Compound & Case & Theory & Remark & Result \\
\hline
sulfur-doped 4H-SiC (P6_3mc) with [S_C] = 7.6×10²⁰ cm⁻³ (1.56% of that sublattice) & periodic array of neutral dopants, hexagonal site beside 4 Si, at the undoped r2SCAN lattice, site symmetry m, no SOC & LAK on r2SCAN geometries & not checked against measurements; another form is close in energy, and other methods may prefer it & theoretical mean in-gap impurity-band position ⟨EIB⟩ − E_VBM 2.23 eV; theoretical offset from the valence band maximum to the bottom of the in-gap dopant band 1.95 eV; theoretical top of the impurity band in the band gap, measured from the valence band maximum 2.35 eV; in-gap impurity band (IB) occupancy 100 %; S site-projected character of the impurity band (IB) within the bandgap 2 %; projection of the in-gap impurity band onto the atoms adjacent to S 25 % \\
Sn-doped InAs (F-43m, 2.8×10²⁰ cm⁻³, 1.56% of As sites substituted) & neutral dopants in a periodic supercell, lattice constants fixed at the undoped r2SCAN+rVV10 values, without SOC & DFT-r2SCAN & not checked against measurements; its carriers are neither clearly free nor bound; the valence band edge is ill-defined & theoretical mean in-gap impurity-band position ⟨EIB⟩ − E_VBM 0.06 eV; theoretical offset from the valence band maximum to the bottom of the in-gap dopant band 0.01 eV; theoretical top of the impurity band in the band gap, measured from the valence band maximum 0.15 eV; in-gap impurity band (IB) occupancy 71 %; Sn site-projected character of the impurity band (IB) within the bandgap 14 %; projection of the in-gap impurity band onto the atoms adjacent to Sn 12 % \\
InGaZnO4 (R3m) with Te on 11.1% of the In sites (1.4×10²¹ cm⁻³) & crystal with Ga and Zn in separate layers, periodic array of neutral dopants, at the undoped r2SCAN lattice, site symmetry m, no spin-orbit coupling & DFT-r2SCAN & not checked against measurements; another form is close in energy, and other methods may prefer it & theoretical mean in-gap impurity-band position ⟨EIB⟩ − E_VBM 0.65 eV; theoretical offset from the valence band maximum to the bottom of the in-gap dopant band 0.37 eV; theoretical top of the impurity band in the band gap, measured from the valence band maximum 0.70 eV; in-gap impurity band (IB) occupancy 100 %; Te site-projected character of the impurity band (IB) within the bandgap 24 %; projection of the in-gap impurity band onto the atoms adjacent to Te 58 % \\
sulfur-doped 4H-SiC (P6_3mc) with [S_Si] = 7.6×10²⁰ cm⁻³ (1.56% of that sublattice) & periodic array of neutral dopants, hexagonal site beside 4 C, at the undoped r2SCAN lattice, site symmetry m, no SOC & DFT-r2SCAN & not checked against measurements; another form is close in energy, and other methods may prefer it & theoretical mean in-gap impurity-band position ⟨EIB⟩ − E_VBM 1.15 eV; theoretical offset from the valence band maximum to the bottom of the in-gap dopant band 1.03 eV; theoretical top of the impurity band in the band gap, measured from the valence band maximum 1.23 eV; in-gap impurity band (IB) occupancy 100 %; S site-projected character of the impurity band (IB) within the bandgap 23 %; projection of the in-gap impurity band onto the atoms adjacent to S 39 % \\